DFT results

Within DFT-LDA, SrLaAgIn (F-43m) (remark: without LO-TO splitting) is found to have an ω_max(Γ) of 127 1/cm.
CaMg2NP (P4/mmm) was studied in AM05, where its V/N equals 16.6 Å^3/atom.
Within r2SCAN+D3(BJ), CdSb2S4 (C2/m) is found to have a calculated E_g of 1.47 eV.
BaCdPt2Ga (I-4m2) was studied in SevenNet-l3i5 (machine-learned potential), where its Hill shear modulus equals 15.58 GPa, its Young's modulus E in the Hill approximation equals 43.68 GPa, its elastic constant C11 equals 86.98 GPa, its elastic constant C12 equals 59.98 GPa, its elastic constant C13 equals 70.31 GPa and its elastic constant C33 equals 95.81 GPa.
FeSi-type PtAl (+0.8% (111) biaxial strain) was studied in HSE, where its V/N equals 14.6 Å^3/atom.
the silver zinc indium oxide AgZn3InO5 (P1) was studied in r²SCAN, where its V/N equals 13.4 Å^3/atom.
niobium gallium carbide (R-3m) was studied in vdW-DF2, where its calculated E_g equals 0.00 eV.
intermetallic Ta2NbRu (P4/mmm) ((100)-plane biaxial strain: -2.25%, cell clamped out of plane) was studied in r²SCAN (remark: without LO-TO splitting), where its ω_max(Γ) equals 276 1/cm.
intermetallic Ti4ZrRh (P4/mmm) was studied in GGA-PBEsol, where its lowest ω_opt(Γ) (< 0 if imaginary) equals 91.70 1/cm, its ab-plane electron-phonon resistivity at room temperature equals 32.09 μΩ cm, its phonon-limited electrical resistivity ρ_c at room temperature equals 88.67 μΩ cm, its λ equals 0.589 and its 300 K electron mean free path equals 2.951 nm.
SiGe3 (Imm2) was studied in HSE, where its calculated E_g equals 0.61 eV.
SrAlGaB2O7 (R3) was studied in r²SCAN (remark: without LO-TO splitting), where its ω_max(Γ) equals 1286 1/cm.
Within PET-OMAD-S (machine-learned potential), antiperovskite Sr3SnO (Pm-3m) is found to have a V/N of 26.4 Å^3/atom.
Within BEEF-vdW, the silver indium oxide Ag2InO4 (I41/a) is found to have a density of electronic states g(E) within roughly 0.4 eV on either side of the Fermi level of 0.482 states/eV per atom.
Within r2SCANh, MgScNS (P4/mmm) is found to have a calculated E_g (direct) of 1.791 eV.
Within GGA-PBEsol, Zr2AlN3 (Immm) is found to have a formation energy of -1.56 eV atom⁻¹.
Within r²SCAN, Sc2PS (P4/mmm) is found to have a V/N of 18.3 Å^3/atom.
Within BEEF-vdW, K2CdSiSe4 (I-42m) is found to have a calculated E_g of 2.24 eV.
Within r²SCAN, the beryllium cadmium mercury selenide BeCd2Hg2Se5 (I-4m2) is found to have a formation energy of -0.53 eV atom⁻¹.
Sr2Ru4Ge2AsP (Amm2) (+1% biaxial strain in the (100) plane) was studied in GGA-PBEsol (remark: without LO-TO splitting), where its ω_max(Γ) equals 380 1/cm.
intermetallic V2Fe3Al (P4/mmm) was studied in GGA-PBEsol, where its polycrystalline shear wave velocity equals 3.957 km s⁻¹ and its Θ_D (elastic) equals 584.7 K.
Y5SbP4 (Immm) (shear strain of +6.75% between the [010] and [001] directions) was studied in HSE, where its density of electronic states g(E) within roughly 0.2 eV on either side of the Fermi level equals 0.082 states/eV per atom, its strain energy equals 15.06 meV per atom and its shear component of the stress tensor equals 2.949 GPa.
Within GGA-PBEsol, intermetallic IrPt4 (I4/m) (+1% strain applied along the [110] axis) (remark: without LO-TO splitting) is found to have an ω_max(Γ) of 180 1/cm.
Within MACE-MPA-0 (machine-learned potential), intermetallic V5Pt (Cmmm) is found to have a formation energy of -0.24 eV atom⁻¹.
Within r²SCAN, SrCaHf2N4 (P4mm) is found to have a V/N of 16.2 Å^3/atom.